Q: What does transition-state theory with Eckart tunneling on PW6B95-D3(BJ)//ωB97X-D3(BJ) give for the gas-phase reaction Pt(acac)2 + SiHCl3 → Pt(SiCl3)(acac) + Hacac (Hacac: acetylacetone (enol), acac: acetylacetonate) (remark: not checked against measurements)?
A: The log10 of the high-pressure-limit rate constant (cm³ molecule⁻¹ s⁻¹) at 100 °C is -29.5, the log10 of the high-pressure-limit rate constant (cm³ molecule⁻¹ s⁻¹) at 200 °C is -26.4, the log10 of the high-pressure-limit rate constant (cm³ molecule⁻¹ s⁻¹) at 300 °C is -24.4 and the log10 of the high-pressure-limit rate constant (cm³ molecule⁻¹ s⁻¹) at 400 °C is -22.9.

Task: estimate the transition-state theory with Eckart tunneling on CCSD(T)//ωB97X-D3(BJ) result for the protonolysis reaction MoO2BrI(g) + HI(g) → MoO2I2(g) + HBr(g) (remark: the same calculation in ωB97M-V missed its lab check on rates; its basis overbinds saddles with such heavy atoms, so the barrier is probably too low).
Answer: log10 of the high-pressure-limit rate constant (cm³ molecule⁻¹ s⁻¹) at 100 °C -21.0, log10 of the high-pressure-limit rate constant (cm³ molecule⁻¹ s⁻¹) at 200 °C -19.4, log10 of the high-pressure-limit rate constant (cm³ molecule⁻¹ s⁻¹) at 300 °C -18.4 and log10 of the high-pressure-limit rate constant (cm³ molecule⁻¹ s⁻¹) at 400 °C -17.6

Q: What does transition-state theory with Eckart tunneling on ωB97M-V//ωB97X-D3(BJ) give for the gas-phase oxidative addition Ru(cod)(CO)2 + CH3OH -> RuH(CH3O)(cod)(CO)2 (cod = 1,5-cyclooctadiene) (cod: 1,5-cyclooctadiene) (remark: this method missed its lab check on rates; may be far slower at low pressure)?
A: The log10 of the high-pressure-limit rate constant (cm³ molecule⁻¹ s⁻¹) at 100 °C is -23.4, the log10 of the high-pressure-limit rate constant (cm³ molecule⁻¹ s⁻¹) at 200 °C is -21.8, the log10 of the high-pressure-limit rate constant (cm³ molecule⁻¹ s⁻¹) at 300 °C is -20.7 and the log10 of the high-pressure-limit rate constant (cm³ molecule⁻¹ s⁻¹) at 400 °C is -19.8.

Task: estimate the transition-state theory with Eckart tunneling on r²SCAN-D4//ωB97X-D3(BJ) result for the gas-phase reaction Hf(MeCp)2(CH3)2 + Si(OH)(NH2)3 → Hf(OSi(NH2)3)(MeCp)2(CH3) + CH4 (second reactant: a molecular model of a silanol on nitride; surface modeled: silicon nitride) (remark: not checked against measurements).
Answer: log10 of the high-pressure-limit rate constant (cm³ molecule⁻¹ s⁻¹) at 100 °C -18.2, log10 of the high-pressure-limit rate constant (cm³ molecule⁻¹ s⁻¹) at 200 °C -18.1, log10 of the high-pressure-limit rate constant (cm³ molecule⁻¹ s⁻¹) at 300 °C -18.1 and log10 of the high-pressure-limit rate constant (cm³ molecule⁻¹ s⁻¹) at 400 °C -18.0

Task: estimate the transition-state theory with Eckart tunneling on PW6B95-D3(BJ)//ωB97X-D3(BJ) result for the gas-phase reaction of AlF3 with CH3C(O)OH to form Al(CH3C(O)O)F2 by proton transfer and HF elimination (remark: the same calculation in ωB97M-V missed its lab check on rates; in ωB97M-V at 300 °C it's limited by collisions, so only an upper bound; overstated, as the saddle lies below the reactants; the pair may be trapped as a complex).
Answer: log10 of the high-pressure-limit rate constant (cm³ molecule⁻¹ s⁻¹) at 100 °C -9.4, log10 of the high-pressure-limit rate constant (cm³ molecule⁻¹ s⁻¹) at 200 °C -9.4, log10 of the high-pressure-limit rate constant (cm³ molecule⁻¹ s⁻¹) at 300 °C -9.6 and log10 of the high-pressure-limit rate constant (cm³ molecule⁻¹ s⁻¹) at 400 °C -10.1

Task: estimate the transition-state theory with Eckart tunneling on r²SCAN-D4//ωB97X-D3(BJ) result for the protonolysis reaction Ni(CH2CHCH2)2(g) + HBr(g) → Ni(CH2CHCH2)Br(g) + CH3CHCH2(g) (remark: the same calculation in ωB97M-V missed its lab check on rates).
Answer: log10 of the high-pressure-limit rate constant (cm³ molecule⁻¹ s⁻¹) at 100 °C -12.8, log10 of the high-pressure-limit rate constant (cm³ molecule⁻¹ s⁻¹) at 200 °C -12.8, log10 of the high-pressure-limit rate constant (cm³ molecule⁻¹ s⁻¹) at 300 °C -12.8 and log10 of the high-pressure-limit rate constant (cm³ molecule⁻¹ s⁻¹) at 400 °C -12.8

Q: What does transition-state theory with Eckart tunneling on r²SCAN-D4//ωB97X-D3(BJ) give for the gas-phase protolysis SiCl(CH3)3 + CH3CH2OH → Si(CH3)3(OCH2CH3) + HCl (remark: the same calculation in ωB97M-V missed its lab check on rates)?
A: The log10 of the high-pressure-limit rate constant (cm³ molecule⁻¹ s⁻¹) at 100 °C is -27.9, the log10 of the high-pressure-limit rate constant (cm³ molecule⁻¹ s⁻¹) at 200 °C is -25.2, the log10 of the high-pressure-limit rate constant (cm³ molecule⁻¹ s⁻¹) at 300 °C is -23.5 and the log10 of the high-pressure-limit rate constant (cm³ molecule⁻¹ s⁻¹) at 400 °C is -22.2.

Q: What does transition-state theory with Eckart tunneling on CCSD(T)//ωB97X-D3(BJ) give for the protonolysis reaction Al(CH3)2Cl(g) + H2O2(g) → Al(CH3)(OOH)Cl(g) + CH4(g) (remark: the same calculation in ωB97M-V missed its lab check on rates)?
A: The log10 of the high-pressure-limit rate constant (cm³ molecule⁻¹ s⁻¹) at 100 °C is -14.7, the log10 of the high-pressure-limit rate constant (cm³ molecule⁻¹ s⁻¹) at 200 °C is -14.6, the log10 of the high-pressure-limit rate constant (cm³ molecule⁻¹ s⁻¹) at 300 °C is -14.5 and the log10 of the high-pressure-limit rate constant (cm³ molecule⁻¹ s⁻¹) at 400 °C is -14.4.

Task: estimate the transition-state theory with Eckart tunneling on PBE0-D3(BJ)//ωB97X-D3(BJ) result for the protonolysis reaction SiH2I2(g) + CH3C(O)OH(g) → SiH2IOC(CH3)(O)(g) + HI(g) (remark: the same calculation in ωB97M-V missed its lab check on rates).
Answer: log10 of the high-pressure-limit rate constant (cm³ molecule⁻¹ s⁻¹) at 100 °C -21.2, log10 of the high-pressure-limit rate constant (cm³ molecule⁻¹ s⁻¹) at 200 °C -19.9, log10 of the high-pressure-limit rate constant (cm³ molecule⁻¹ s⁻¹) at 300 °C -19.1 and log10 of the high-pressure-limit rate constant (cm³ molecule⁻¹ s⁻¹) at 400 °C -18.4

Task: estimate the transition-state theory with Eckart tunneling on r²SCAN-D4//ωB97X-D3(BJ) result for the gas-phase ligand-exchange reaction TiF4 + SiCl(CH3)3 → TiClF3 + SiF(CH3)3 (remark: not checked against measurements).
Answer: log10 of the high-pressure-limit rate constant (cm³ molecule⁻¹ s⁻¹) at 100 °C -24.2, log10 of the high-pressure-limit rate constant (cm³ molecule⁻¹ s⁻¹) at 200 °C -22.3, log10 of the high-pressure-limit rate constant (cm³ molecule⁻¹ s⁻¹) at 300 °C -21.0 and log10 of the high-pressure-limit rate constant (cm³ molecule⁻¹ s⁻¹) at 400 °C -20.0

Task: estimate the transition-state theory with Eckart tunneling on r²SCAN-D4//ωB97X-D3(BJ) result for the gas-phase protolysis Ti(CH3)2Cp2 + HCl → Ti(CH3)2CpCl + CpH (remark: the same calculation in ωB97M-V missed its lab check on rates; a lower saddle may exist).
Answer: log10 of the high-pressure-limit rate constant (cm³ molecule⁻¹ s⁻¹) at 100 °C -30.0, log10 of the high-pressure-limit rate constant (cm³ molecule⁻¹ s⁻¹) at 200 °C -26.4, log10 of the high-pressure-limit rate constant (cm³ molecule⁻¹ s⁻¹) at 300 °C -24.0 and log10 of the high-pressure-limit rate constant (cm³ molecule⁻¹ s⁻¹) at 400 °C -22.3

Q: What does transition-state theory with Eckart tunneling on r²SCAN-D4//ωB97X-D3(BJ) give for the gas-phase ligand exchange Zr(N(CH3)2)4 + Si2H6 → ZrH(N(CH3)2)3 + CH3N(CH3)SiH2SiH3 (remark: not checked against measurements)?
A: The log10 of the high-pressure-limit rate constant (cm³ molecule⁻¹ s⁻¹) at 100 °C is -19.3, the log10 of the high-pressure-limit rate constant (cm³ molecule⁻¹ s⁻¹) at 200 °C is -18.6, the log10 of the high-pressure-limit rate constant (cm³ molecule⁻¹ s⁻¹) at 300 °C is -18.0 and the log10 of the high-pressure-limit rate constant (cm³ molecule⁻¹ s⁻¹) at 400 °C is -17.6.

Q: What does transition-state theory with Eckart tunneling on r²SCAN-D4//ωB97X-D3(BJ) give for the gas-phase metathesis (C5H5)2WH2 + BCl3 → (C5H5)2WHCl + BHCl2 (remark: not checked against measurements)?
A: The log10 of the high-pressure-limit rate constant (cm³ molecule⁻¹ s⁻¹) at 100 °C is -22.3, the log10 of the high-pressure-limit rate constant (cm³ molecule⁻¹ s⁻¹) at 200 °C is -20.9, the log10 of the high-pressure-limit rate constant (cm³ molecule⁻¹ s⁻¹) at 300 °C is -19.9 and the log10 of the high-pressure-limit rate constant (cm³ molecule⁻¹ s⁻¹) at 400 °C is -19.2.

Q: What does transition-state theory with Eckart tunneling on CCSD(T)//ωB97X-D3(BJ) give for the insertion reaction MoO2Cl2 + GeH2 → MoO2(GeH2Cl)Cl in the gas phase (remark: the same calculation in ωB97M-V missed its lab check on rates; in ωB97M-V at 300 °C it's limited by collisions, so only an upper bound; overstated, as the saddle lies below the reactants; may be far slower at low pressure; its basis overbinds saddles with such heavy atoms, so the barrier is probably too low)?
A: The log10 of the high-pressure-limit rate constant (cm³ molecule⁻¹ s⁻¹) at 100 °C is -9.5, the log10 of the high-pressure-limit rate constant (cm³ molecule⁻¹ s⁻¹) at 200 °C is -9.5, the log10 of the high-pressure-limit rate constant (cm³ molecule⁻¹ s⁻¹) at 300 °C is -9.4 and the log10 of the high-pressure-limit rate constant (cm³ molecule⁻¹ s⁻¹) at 400 °C is -9.4.

Task: estimate the transition-state theory with Eckart tunneling on PW6B95-D3(BJ)//ωB97X-D3(BJ) result for the protonolysis reaction SiHI2N(CH3)2(g) + HI(g) → SiI3N(CH3)2(g) + H2(g) (remark: the same calculation in ωB97M-V missed its lab check on rates).
Answer: log10 of the high-pressure-limit rate constant (cm³ molecule⁻¹ s⁻¹) at 100 °C -32.9, log10 of the high-pressure-limit rate constant (cm³ molecule⁻¹ s⁻¹) at 200 °C -28.9, log10 of the high-pressure-limit rate constant (cm³ molecule⁻¹ s⁻¹) at 300 °C -26.3 and log10 of the high-pressure-limit rate constant (cm³ molecule⁻¹ s⁻¹) at 400 °C -24.4

Q: What does transition-state theory with Eckart tunneling on PBE0-D3(BJ)//ωB97X-D3(BJ) give for the protolysis of cyclopentadienyl(nitrosyl)nickel by HCl in the gas phase, giving NiCl(NO) and cyclopentadiene (remark: the same calculation in ωB97M-V missed its lab check on rates; spin-contaminated; part of the path wasn't followed, so the barrier may be higher; a lower saddle may exist)?
A: The log10 of the high-pressure-limit rate constant (cm³ molecule⁻¹ s⁻¹) at 100 °C is -20.8, the log10 of the high-pressure-limit rate constant (cm³ molecule⁻¹ s⁻¹) at 200 °C is -18.9, the log10 of the high-pressure-limit rate constant (cm³ molecule⁻¹ s⁻¹) at 300 °C is -17.6 and the log10 of the high-pressure-limit rate constant (cm³ molecule⁻¹ s⁻¹) at 400 °C is -16.6.

Task: estimate the transition-state theory with Eckart tunneling on PW6B95-D3(BJ)//ωB97X-D3(BJ) result for the gas-phase oxidative addition Ru(acac)2(CO) + HI → RuH(acac)2I(CO) (acac: acetylacetonate) (remark: the same calculation in ωB97M-V missed its lab check on rates; may be far slower at low pressure).
Answer: log10 of the high-pressure-limit rate constant (cm³ molecule⁻¹ s⁻¹) at 100 °C -17.4, log10 of the high-pressure-limit rate constant (cm³ molecule⁻¹ s⁻¹) at 200 °C -16.6, log10 of the high-pressure-limit rate constant (cm³ molecule⁻¹ s⁻¹) at 300 °C -16.1 and log10 of the high-pressure-limit rate constant (cm³ molecule⁻¹ s⁻¹) at 400 °C -15.7

Task: estimate the transition-state theory with Eckart tunneling on r²SCAN-D4//ωB97X-D3(BJ) result for the gas-phase ligand-exchange reaction HfI4 + SiH(CH3)3 → HfHI3 + SiI(CH3)3 (remark: not checked against measurements).
Answer: log10 of the high-pressure-limit rate constant (cm³ molecule⁻¹ s⁻¹) at 100 °C -28.7, log10 of the high-pressure-limit rate constant (cm³ molecule⁻¹ s⁻¹) at 200 °C -25.8, log10 of the high-pressure-limit rate constant (cm³ molecule⁻¹ s⁻¹) at 300 °C -23.9 and log10 of the high-pressure-limit rate constant (cm³ molecule⁻¹ s⁻¹) at 400 °C -22.5

Task: estimate the transition-state theory with Eckart tunneling on CCSD(T)//ωB97X-D3(BJ) result for the gas-phase protolysis HfI4 + CH3SH → Hf(CH3S)I3 + HI (remark: the same calculation in ωB97M-V missed its lab check on rates; its basis overbinds saddles with such heavy atoms, so the barrier is probably too low).
Answer: log10 of the high-pressure-limit rate constant (cm³ molecule⁻¹ s⁻¹) at 100 °C -22.6, log10 of the high-pressure-limit rate constant (cm³ molecule⁻¹ s⁻¹) at 200 °C -20.7, log10 of the high-pressure-limit rate constant (cm³ molecule⁻¹ s⁻¹) at 300 °C -19.5 and log10 of the high-pressure-limit rate constant (cm³ molecule⁻¹ s⁻¹) at 400 °C -18.5

Q: What does transition-state theory with Eckart tunneling on r²SCAN-D4//ωB97X-D3(BJ) give for the protonolysis reaction Al(CH3)F2(g) + HF(g) → AlF3(g) + CH4(g) (remark: the same calculation in ωB97M-V missed its lab check on rates; overstated, as the saddle lies below the reactants)?
A: The log10 of the high-pressure-limit rate constant (cm³ molecule⁻¹ s⁻¹) at 100 °C is -9.3, the log10 of the high-pressure-limit rate constant (cm³ molecule⁻¹ s⁻¹) at 200 °C is -9.5, the log10 of the high-pressure-limit rate constant (cm³ molecule⁻¹ s⁻¹) at 300 °C is -9.9 and the log10 of the high-pressure-limit rate constant (cm³ molecule⁻¹ s⁻¹) at 400 °C is -10.3.

Q: What does transition-state theory with Eckart tunneling on r²SCAN-D4//ωB97X-D3(BJ) give for the protonolysis reaction WCl5F(g) + HF(g) → WCl4F2(g) + HCl(g) (remark: the same calculation in ωB97M-V missed its lab check on rates)?
A: The log10 of the high-pressure-limit rate constant (cm³ molecule⁻¹ s⁻¹) at 100 °C is -22.6, the log10 of the high-pressure-limit rate constant (cm³ molecule⁻¹ s⁻¹) at 200 °C is -20.6, the log10 of the high-pressure-limit rate constant (cm³ molecule⁻¹ s⁻¹) at 300 °C is -19.3 and the log10 of the high-pressure-limit rate constant (cm³ molecule⁻¹ s⁻¹) at 400 °C is -18.3.

Task: estimate the transition-state theory with Eckart tunneling on ωB97M-V//ωB97X-D3(BJ) result for the protonolysis reaction Mo(CH2CHCH2)4(g) + CH3OH(g) → Mo(CH2CHCH2)3(CH3O)(g) + CH3CHCH2(g) (remark: this method missed its lab check on rates).
Answer: log10 of the high-pressure-limit rate constant (cm³ molecule⁻¹ s⁻¹) at 100 °C -24.2, log10 of the high-pressure-limit rate constant (cm³ molecule⁻¹ s⁻¹) at 200 °C -22.1, log10 of the high-pressure-limit rate constant (cm³ molecule⁻¹ s⁻¹) at 300 °C -20.7 and log10 of the high-pressure-limit rate constant (cm³ molecule⁻¹ s⁻¹) at 400 °C -19.7

Q: What does transition-state theory with Eckart tunneling on r²SCAN-D4//ωB97X-D3(BJ) give for the gas-phase ligand exchange SiBr4 + SiCl4 → SiBr3Cl + SiBrCl3 (remark: not checked against measurements)?
A: The log10 of the high-pressure-limit rate constant (cm³ molecule⁻¹ s⁻¹) at 100 °C is -44.4, the log10 of the high-pressure-limit rate constant (cm³ molecule⁻¹ s⁻¹) at 200 °C is -38.1, the log10 of the high-pressure-limit rate constant (cm³ molecule⁻¹ s⁻¹) at 300 °C is -34.0 and the log10 of the high-pressure-limit rate constant (cm³ molecule⁻¹ s⁻¹) at 400 °C is -31.0.

Q: What does transition-state theory with Eckart tunneling on ωB97M-V//ωB97X-D3(BJ) give for the protonolysis reaction TaCl5(g) + PH3(g) → Ta(PH2)Cl4(g) + HCl(g) (remark: this method missed its lab check on rates)?
A: The log10 of the high-pressure-limit rate constant (cm³ molecule⁻¹ s⁻¹) at 100 °C is -27.0, the log10 of the high-pressure-limit rate constant (cm³ molecule⁻¹ s⁻¹) at 200 °C is -24.1, the log10 of the high-pressure-limit rate constant (cm³ molecule⁻¹ s⁻¹) at 300 °C is -22.1 and the log10 of the high-pressure-limit rate constant (cm³ molecule⁻¹ s⁻¹) at 400 °C is -20.7.